AgYAl4 in Immm | SevenNet-l3i5 (machine-learned potential) (remark: doubtful: it relaxed to a cell whose proportions differ from the given one's by over 8%) | volume: 20.0 Å³ per atom